DFT results

- Lu2Ge2O7 (space group No. 12), hole transport: HSE06 + spin-orbit coupling Seebeck coefficient at 900 K (doping 1e+18 per cm³) 842 μV/K, Seebeck coefficient at 900 K (doping 1e+19 per cm³) 643 μV/K, Seebeck coefficient at 900 K (doping 1e+20 per cm³) 445 μV/K, Seebeck coefficient at 900 K (doping 1e+21 per cm³) 249 μV/K
- LuAl3C3 (space group No. 194), hole transport: r²SCAN + spin-orbit coupling (remark: The undoped crystal's own electrons and holes change the coefficient by 10 μV/K or more up to 10¹⁹ per cm³ at 600 K and up to 10²⁰ at 900 K, and the second set's often at heavier doping and lower temperature too. Those values, of which some even have their sign reversed, hang on the gap, and on giving electrons and holes the same relaxation time. r2SCAN usually makes a gap too narrow. HSE06 gives these bands a gap of 0.70 eV) Seebeck coefficient at 900 K (doping 1e+19 per cm³) 16 μV/K